Crystal	Space group	Method	Energy spacing of the two uppermost valence bands [eV]
KNa2SmI6	R3	r2SCAN+rVV10	0.00
FrK2Ag3Sb2	R-3m	r2SCAN+rVV10	0.00
Mg2VN3	Cmc21	DFT (r2SCAN)	0.00
CuGaSeS	I212121	DFT (r2SCAN)	0.03
K2H2Se	C2/c	DFT (r2SCAN)	0.00
RbNaSe3	Cmc21	r2SCAN+rVV10	0.09
NaBa3TaS6	R-3c	r2SCAN+rVV10	0.00
LaBi3Ti3O12	Pc	DFT (r2SCAN)	0.00
Ho2CrO6	C2/c	DFT (r2SCAN)	0.00
Ca2BiInO6	R-3	DFT (r2SCAN)	0.00
double perovskite K2NaGaF6	-	DFT (r2SCAN)	0.00
K3ZrSe3	C2/m	r2SCAN+rVV10	2.36
KHgAuSe2	P2/c	r2SCAN+rVV10	0.66
SrAg2SiSeS3	P1	DFT (r2SCAN)	1.61
Li2Sc2TiS6	C2/m	DFT (r2SCAN)	0.01
LiBBr4	P-42c	r2SCAN+rVV10	0.12